DFT results

DFT-r2SCAN run on Mn-for-Al substitution at the Σ5 (310)[001] symmetric tilt grain boundary in NiAl of CsCl type, substituting on the most compressed Al site, one solute atom per 0.78 nm² (remark: not checked against measurements) finished: energy change on moving the solute from a substitutional site in bulk NiAl to the segregation site = 0.09 eV